First-principles data

Within RPBE//r2SCAN+rVV10, the reaction 1/2 Br2(g) → Br(surface) on clean GaAs(110) surface after uptake of 3.0 Br atoms/nm² (in-plane supercell area: 1.35 nm2) (remark: r2SCAN+rVV10 missed its lab check on metals; a rebuilt layer, which a real surface needn't reach) is found to have a mean reaction energy (from zero up to this coverage) of -1.23 eV and a mean reaction energy (from 1.5 per nm² up to this coverage) of -1.46 eV.
Within RPBE//r2SCAN+rVV10, the reaction O(g) → O(surface) on initially unpassivated iridium (100) surface with oxygen adsorbed to an areal density of 3.4 atoms/nm² (in-plane supercell area: 1.18 nm2) (remark: r2SCAN+rVV10 missed its lab check) is found to have a mean reaction energy (from zero up to this coverage) of -4.57 eV.
Within r2SCAN+rVV10, the reaction 1/2 N2(g) → N(surface) on initially unpassivated aluminum (100) surface with nitrogen adsorbed to an areal density of 9.4 atoms/nm² (in-plane supercell area: 1.27 nm2) (remark: this method missed its lab check; a rebuilt layer, which a real surface needn't reach) is found to have a mean reaction energy (from zero up to this coverage) of -2.09 eV and a mean reaction energy (from 6.3 per nm² up to this coverage) of -2.34 eV.
Within RPBE//r2SCAN+rVV10, the reaction O(surface) + F2(g) → 2 F(surface) + 1/2 O2(g) on fluorinated monoclinic HfO2(001), with 7.6 bridging F per nm², after replacing 3.8 O per nm² by 2 F each (in-plane supercell area: 1.05 nm2) (remark: not checked against measurements; the starting surface has a lower form) is found to have a mean reaction energy (from zero up to this coverage) of -4.31 eV.